Computed values

M08-HX gives CdZn₄Se₄Te (space group R3m, rhombohedral) (biaxially strained by +0.8% in the (11-20) plane) a calculated Eg of 3.08 eV.
HSE06 gives InAl₂GaPSb₃ (space group Cm, monoclinic) a calculated Eg of 0.82 eV.